{"compound": "Ru(0001), with a quarter layer of O in hcp hollows (2×2)", "system": "C atom (bonded to 3 H and C; one of 2 alike) of intact adsorbed Hf(MeCp)2Me(OMe), coverage 0.57 per nm²", "method": "r2SCAN ΔSCF on r2SCAN+rVV10 geometries", "remark": "not checked against measurements; at best metastable, as a reacted form is lower", "core-level C 1s binding-energy shift (relative to C bonded to 3 H and C in gaseous Hf(MeCp)2Me(OMe), after adding the adsorbate-free surface's work function) [eV]": -0.80, "initial-state part of the C 1s shift (relative to C bonded to 3 H and C in gaseous Hf(MeCp)2Me(OMe), after adding the adsorbate-free surface's work function) [eV]": 1.60, "final-state (screening) part of the C 1s shift (relative to C bonded to 3 H and C in gaseous Hf(MeCp)2Me(OMe), after adding the adsorbate-free surface's work function) [eV]": -2.40}
{"compound": "RuTi", "space_group": "Pm3̄m, #221", "system": "Ge_Ru center, chemical-potential range limited by precipitation of the pure elements or by vacancies forming spontaneously, without other compounds as competing phases", "method": "RPBE on r2SCAN geometries", "remark": "not checked against measurements", "dissolution energy of Ge from bulk Ge (Ru-rich) [eV]": 1.18, "dissolution energy of Ge from bulk Ge (Ti-rich) [eV]": -0.30}
{"compound": "hydroxylated (1̄11) face of monoclinic-phase HfO₂ bearing 2.3 terminal and 2.3 bridging OH groups per square nanometer", "system": "surface Hf atom (bonded to 6 O, and to N of the adsorbate; 1.8 Å below the adsorbate-free surface's top heavy atom; one of 2 alike) beside the adsorbed product of the step O-Zr(NMe2)3* + H2O → O-Zr(NMe2)2(OH)* + HNMe2 (earlier: Zr(NMe2)4 binds at O-H and loses NMe2 as HNMe2), coverage 0.76 × 10¹⁴ cm⁻²", "method": "r2SCAN on r2SCAN+rVV10 geometries", "remark": "the product may have lower forms", "ground-state q_Bader(Hf) [e]": 2.64, "q_Bader(Hf) with the core hole (hole charge included) [e]": 2.76, "max–min spread in initial-state Hf 4f7/2 chemical shifts among like atoms [eV]": 0.06}
{"compound": "amorphous InGaZnO4", "system": "O atom (neighbours Zn at 2.07 Å (which has 5 O), In at 2.09 Å (4 O), In at 2.12 Å (5 O), Zn at 2.13 Å (4 O); 2.48 Å from the defect) at an O vacancy holding one H (charge 0; as H on metal; the missing O was bonded to 2 In and 1 Zn; nearest metals In at 2.0 Å, In at 2.0 Å, Zn at 2.2 Å, Ga at 2.9 Å and Ga at 3.0 Å)", "method": "HSE06 on r2SCAN geometries", "remark": "a learned potential made the glass; it may ionize in a larger cell; this form is never the stable one in HSE06", "atomic s spin population ρs in the PAW sphere [electrons]": 0.004, "p-electron spin moment of the atom within its PAW sphere [electrons]": 0.053}
{"compound": "the reaction Ru(cyclo[C(CH2CH2)CHCHCHCH])* → Ru* + cyclo[C(CH2CH2)CHCHCHCH]* on Al/Ru-terminated RuAl(110)", "method": "rev-vdW-DF2", "remark": "the saddle has no imaginary mode on a rigid slab; a much lower path may exist; DFT didn't follow the whole path", "d(Ru–C) at the transition state for the bond being cleaved [Å]": 2.96, "net Bader charge on the adsorbate in the activated complex [e]": -1.39, "zero-point energy correction to the forward activation energy [eV]": -0.02}
{"compound": "Cu interstitial inside the layer of free-standing monolayer 2H-MoSe₂", "method": "rev-vdW-DF2", "remark": "the same atoms are lower as another defect; not checked against measurements", "binding energy of the free neutral atom to the sheet (positive if bound) [eV]": -1.21}
{"compound": "CoCp2 adsorbed on bare Ir(111)", "system": "associative (non-dissociative) adsorption at 0.98 nm⁻²", "method": "r2SCAN+rVV10", "remark": "partly dissociated, with a bond stretched by over 18%", "net Bader charge of the adsorbate [e]": 0.09, "ΔWF on adsorption [eV]": -1.62, "absolute Hirshfeld spin moment of the adsorbate [μ_B]": 0.76}
{"compound": "monoclinic ZrO₂", "system": "Hf_Zr-Ge_Zr complex, charge -1, spin 1/2, about C1 symmetry, nucleus: Hf with 7 O at 2.04 to 2.27 Å, part of the defect, 3.06 Å from the atom with the most spin", "method": "HSE06", "remark": "this charge is never the stable one; the isotropic part lacks core polarization", "¹⁷⁷Hf isotropic hyperfine parameter a_iso [MHz]": 2.35, "dipolar ¹⁷⁷Hf hyperfine coupling constant T (A∥ = a_iso + 2T) [MHz]": 0.40}
{"compound": "OH-terminated α-cristobalite SiO₂(101) bearing 4.9 single Si–OH groups per square nanometer", "system": "Te atom (in C5H14OSbSiTe; bonded to Si and Sb) of the adsorbed product of the step O-Sb(OEt)2* + Te(SiMe3)2 → O-Sb(OEt)(Te(SiMe3))* + SiMe3(OEt) (earlier: Sb(OEt)3 binds at O-H and loses OEt as EtOH), coverage 0.61 × 10¹⁴ cm⁻²", "method": "r2SCAN on r2SCAN+rVV10 geometries", "remark": "the product may have lower forms", "ground-state q_Bader(Te) [e]": -0.65}
{"compound": "bare InN(101̄0) surface", "system": "neutral Be atom on In's site, periodic surface cell, 1.61 nm²", "method": "r2SCAN+rVV10", "avg. Be-host bond length (top atomic layer) [Å]": 1.70, "average Be–host bond length for Be in the second atomic layer [Å]": 1.80, "mean Be–host bond length d_avg at a site in the third atomic layer [Å]": 1.85, "average Be bond length to host neighbours, 4th atomic layer [Å]": 1.86, "average bond length between a Be atom in the sixth atomic layer and its host neighbors [Å]": 1.87}
{"compound": "reaction of 5 TiF₄(g) with 13 SiH₃CH₃(g) to give Ti₅Si₃(s), 10 SiH₂F₂(g), 3 H₂(g) and 13 CH₄(g)", "method": "ωB97M(2) with measured sublimation enthalpies and rev-vdW-DF2's formation energy of the solid", "remark": "the same calculation in ωB97M-V missed its lab check", "ΔrH(298 K) [eV]": -9.06}
{"compound": "wurtzite-structure ZnO with 8.33% of its cation sites occupied by Be", "system": "(0001) film, +3% biaxial strain, one Zn₄₄Be₄O₄₈ SQS, lowest-barrier unconstrained switching path found, 48 f.u.", "method": "r2SCAN+rVV10", "remark": "not checked against measurements", "polarization reversal barrier [meV per formula unit]": 48.8}
{"compound": "amorphous Al₂O₃ with 7.2 OH/nm²", "system": "band of the O-H stretch of hydrogen-bonded OH bonded to two Al (the higher in wavenumber of 2 such; one mode per cell) at the reacting site after the step O-H* + HfCl4 → O-HfCl3* + HCl, supercell cross-section 1.1 nm²", "method": "r2SCAN+rVV10", "remark": "such values missed their lab check in r2SCAN+rVV10; one small patch, and a learned potential made the glass; other bonds also changed, which the equation doesn't show; the product may have lower forms; rough for a hydrogen-bonded group", "band position with Morse anharmonic correction [cm⁻¹]": 3274}
{"compound": "gas-phase dipolar dissociation e⁻ + Fe(C₄H₆)(CO) → Fe(C₄H₆)⁻ + CO⁺ + e⁻", "system": "ligand: butadiene", "method": "CCSD(T)//ωB97X-D3(BJ)", "remark": "not checked against measurements; some of this molecule's thresholds have a large triples correction; a ground state's spin is unsure", "reaction threshold energy from thermochemistry at 0 K [eV]": 15.26}
{"compound": "hexagonal La₂O₃", "space_group": "P3̄m1, #164", "system": "F_O-Al_La complex, charge 0, spin 1/2, on the O site with 6 La at a mean 2.73 Å, about C1 symmetry, nucleus: O with 4 La at 2.33 to 2.39 Å, 2.39 Å from the atom with the most spin", "method": "PBEsol on HSE06 geometries", "remark": "the cell is far too small for this state", "a_iso(¹⁷O) [MHz]": -0.03, "¹⁷O dipolar hyperfine coupling T (A∥ = a_iso + 2T) [MHz]": -2.99, "eQV_zz/h at the ¹⁷O nucleus [MHz]": 0.74, "net spin within the atom's Voronoi cell [electrons]": 0.063}
{"compound": "otherwise clean AlN(112̄0)", "system": "reaction C2H5* + H* → C2H6(g) (recombinative desorption) at two bonded surface atoms (Al-C2H5 and N-H), slab area 1.07 nm² per cell", "method": "r2SCAN+rVV10", "remark": "this method missed its lab check on barriers", "energy barrier [eV]": 1.53}
{"compound": "reaction Ni(CH₂CHCH₂)₂* → Ni(CH₂CHCH₂)(CH₂CCH₂)* + H* on Si-terminated NiSi₂(111) precovered with 5.2 CH₂CHCH₂ per nm²", "system": "cell cross-section 1.15 nm^2", "method": "rev-vdW-DF2", "remark": "the layer has a lower arrangement that the search missed; the surface itself rearranges; the search may have missed a lower arrangement of the layer", "d(C–H) at the transition state for the bond being cleaved [Å]": 1.22, "magnitude of the TS imaginary frequency with the slab atoms held fixed [cm⁻¹]": 293, "net Bader charge on the adsorbate in the activated complex [e]": -0.85, "zero-point energy correction to the forward activation energy [eV]": -0.14}
{"compound": "oxygen vacancy near the Al₂SiO₅/GaN(0001) interface", "system": "0.8 Å into the amorphous Al2SiO5 from interface 1, the Ga face, (0001), of GaN against Al2SiO5, total charge +2, reaction: H in the O vacancy + H on a nearby anion → the vacancy + H2", "method": "r2SCAN + transition-state theory with a kT/h prefactor", "remark": "one path at one site in one model; not checked against measurements", "log10 of the ZPE-corrected reverse rate constant in s⁻¹ at 125 °C": 9.4, "log10 of the ZPE-corrected reverse rate constant in s⁻¹ at 400 °C": 11.1}
{"compound": "amorphous indium zinc oxide with an atomic In:Zn ratio of 2:1", "system": "In atom (bonded to 6 O at 2.09 to 2.42 Å), defect-free quenched configuration #7", "method": "HSE06 on r2SCAN geometries", "remark": "such values missed their lab check, which had only other elements; a learned potential made the glass", "nuclear quadrupole interaction constant C_Q(¹¹⁵In) [MHz]": 229}
{"compound": "0.5 ML O(3-fold hollow)/Mo(110)-(2×1)", "system": "Hf atom (in C12H30HfN3; bonded to 3 N, and to 2 O of the surface) of reacted Hf(NEt2)4 (split into C12H30HfN3 (on O) and C4H10N (on Mo)), coverage 0.55 × 10¹⁴ cm⁻²", "method": "PBEsol ΔSCF on r2SCAN+rVV10 geometries", "remark": "its lab check passed, but had no case like this; its calibration, in a metal, may not carry over; other products may be lower; less sure for a transition metal in a compound", "EB(Hf 4f7/2) (EF = 0, calibrated to one experimental line) [eV]": 15.40}
{"compound": "tetragonal MgF₂", "system": "Bi_Mg center, optimal growth conditions for doping, Bi at 0 eV and Mg at -4.55 eV on a chemical-potential scale where the pure elements are 0", "method": "r2SCAN with HSE06 band edges", "remark": "an unsure finite-size correction; not checked against measurements", "formation energy in the +2 charge state with the Fermi level at the valence band maximum [eV]": -3.99, "formation energy in the -3 charge state with the Fermi level at the valence band maximum [eV]": 29.54}
{"compound": "Ti₂CN", "space_group": "I4₁/amd, #141", "system": "K diffusion by exchange with a vacancy, ordered compound, not a random alloy, X_Ti–V_Ti pair (X = migrating atom)", "method": "RPBE on r2SCAN geometries", "remark": "the same calculation in r2SCAN missed its lab check", "activation energy for diffusion with a frozen-in vacancy concentration [eV]": 3.74}
{"compound": "GaN", "system": "F_N-Ca_Ga complex, charge 0, spin 1/2, about C1 symmetry, nucleus: Ga with 4 N at 1.93 to 1.95 Å, 3.12 Å from the atom with the most spin", "method": "PBEsol on HSE06 geometries", "remark": "this charge is never the stable one", "⁶⁹Ga quadrupole coupling constant [MHz]": 2.53, "net spin within the atom's Voronoi cell [electrons]": 0.013}
{"compound": "amorphous gallium zinc oxide with an atomic Ga:Zn ratio of 2:1", "system": "Ga atom (bonded to 4 O; 3.55 Å from the defect) at an O vacancy (charge 0; the missing O was bonded to 2 Ga and 1 Zn; nearest metals Ga at 1.5 Å, Ga at 1.6 Å, Zn at 3.3 Å, Ga at 3.3 Å and Ga at 3.5 Å)", "method": "LAK on r2SCAN geometries", "remark": "such values missed their lab check; a learned potential made the glass", "nuclear quadrupole coupling constant C_Q of ⁷¹Ga [MHz]": -10.2}
{"compound": "Pt(MeCp)Me3 adsorbed on Si(111), with one CH3 on each top Si atom", "system": "associative (non-dissociative) adsorption at 0.87 nm⁻²", "method": "r2SCAN+rVV10", "closest-contact distance between adsorbate H and surface H atoms not bonded to each other [Å]": 2.31, "largest adsorption-induced change in C-C bond length [Å]": 0.011}
{"compound": "aqueous reaction Si(NH₂)₂(OH)-N(SiH₃)₂ + H₂PO₄⁻ (Si–N scission, SiN_x cluster model)", "system": "associative pathway, 3 additional explicit waters, etchant concentration 1 mol/L", "method": "ωB97M-V/SMD//B3LYP-D4", "remark": "this method missed its lab check; ωB97M-V's Si-N barriers are far below those from measured etch rates", "gas-phase electronic contribution to the activation free energy at 25 °C [kJ mol⁻¹]": 46.6, "continuum solvation term of the activation Gibbs energy ΔG‡ at 25 °C [kJ mol⁻¹]": -82.6, "ZPE correction to the activation free energy at 25 °C [kJ mol⁻¹]": 14.9, "thermal contribution to the activation enthalpy (excluding zero-point energy) at 25 °C [kJ mol⁻¹]": -1.8, "entropic contribution (−TΔS‡) to the Gibbs free energy of activation at 25 °C [kJ mol⁻¹]": 57.4}
{"compound": "charge-compensated La/Y co-doped polar orthorhombic HfO₂ (Pca2_1) with La on 3.12% and Y on 3.12% of cation sites and vacancies on 1.56% of O sites", "system": "zero stress, single Hf₃₀LaYO₆₃ SQS, homogeneous polarization switching via Pbcm, O ions crossing the cation planes", "method": "r2SCAN+rVV10", "remark": "this method missed its lab check; real films switch at far lower fields", "Ec,int from the path's maximum slope, forward direction [MV/cm]": 17.9, "intrinsic coercive field from max. dE/dP along the path, backward switching [MV/cm]": 18.0}
{"compound": "cubic diamond (C)", "system": "Os_C center, charge +1, spin 1/2, about D2d symmetry, nucleus: C with 4 C at 1.53 to 1.55 Å, 3.93 Å from the atom with the most spin, mean of 4 alike", "method": "HSE06", "principal ¹³C hyperfine coupling constant of smallest magnitude [MHz]": 3.23, "¹³C hyperfine principal value A2 (intermediate in magnitude) [MHz]": 3.34, "largest-magnitude principal value of the ¹³C hyperfine tensor [MHz]": 6.47, "core contribution to A_iso(¹³C) [MHz]": -0.71}
{"compound": "zinc-blende AlAs", "space_group": "F-43m", "system": "Re on Al's site", "method": "r2SCAN", "remark": "the spin is unsure", "on-site magnetic moment of Re in the -1 charge state, integrated over the PAW sphere [μ_B]": 0.50}
{"compound": "gaseous SiBr(OMe)2", "system": "name: bromodimethoxosilicon", "method": "binary-encounter-Bethe (BEB) theory on Hartree-Fock orbitals with an ωB97M-V threshold", "remark": "this method missed its lab check", "maximum total ionisation cross section by electron impact [Å²]": 14.7}
{"compound": "Ge", "system": "V_Ge-Ga_Ge complex, at the measured lattice, charge 0, spin 1/2, about Cs symmetry, nucleus: Ge with 3 Ge at 2.48 to 2.53 Å, 3.58 Å from the atom with the most spin, mean of 2 alike", "method": "DD-PBE0 on HSE06 geometries", "remark": "sensitive to the k-mesh; rough, as it's sensitive to the k-mesh; the isotropic part lacks core polarization", "⁷³Ge Fermi contact hyperfine interaction [MHz]": -31.8, "anisotropic ⁷³Ge hyperfine coupling constant b (A∥ = a + 2b) [MHz]": -1.48}
{"compound": "amorphous indium gallium oxide with an atomic In:Ga ratio of 2:1", "system": "O atom (bonded to 2 In and 1 Ga; 3.42 Å from the defect) at interstitial H (charge -1; as a hydroxyl; nearest metals Ga at 2.4 Å, In at 2.5 Å, In at 2.7 Å, In at 2.9 Å and In at 3.0 Å)", "method": "LAK on r2SCAN geometries", "remark": "such values missed their lab check; a learned potential made the glass; the structure isn't a minimum in HSE06; it may ionize in a larger cell; metals trap two of the electrons, and in HSE06 such forms are almost never as stable as charge +1", "NQCC C_Q for ¹⁷O [MHz]": 4.48}